Calculated properties

r²SCAN run on Zr2Nb5Pb (space group P4/mmm) finished: atomic volume = 20 Å3/atom